Calculated properties

Crystal & Space group & Method & Remark & Result \\
\hline
monoclinic SbScSeSTe & Cm & r2SCAN+D3(BJ) & - & cell volume per atom 26.9 Å³/atom \\
Cd3Zn2Al & Cmmm & HSE03 & - & density of states within about 0.2 eV of the Fermi energy 0.265 states/eV per atom \\
rhombohedral SrIrGe$_2$ & R-3m & MACE-MPA-0 (machine-learned potential) & - & bulk modulus K 81 GPa \\
SrCaNI & P-3m1 & r²SCAN & without LO-TO splitting & highest Γ-point phonon frequency 442 cm⁻¹ \\
monoclinic Li$_2$In$_2$TeSe$_3$ & C2 & LAK & doubtful: it includes the strain energy of another functional's geometry & enthalpy of formation -1.00 eV per atom \\
trigonal ZrTi$_2$S$_3$Se$_3$ & P3m1 & rVV10 & - & bulk modulus K 38 GPa \\
orthorhombic YSc$_2$AlN$_4$ & Pmmm & PBEsol & - & bulk modulus K 204 GPa \\
monoclinic Cs$_2$PuBr$_5$Cl & Cm & HSE06+SOC & doubtful: it includes the strain energy of another functional's geometry & mixing enthalpy with respect to P-3m1 Cs$_2$PuCl$_6$ and P-3m1 Cs$_2$PuBr$_6$ 1.602 meV atom⁻¹ \\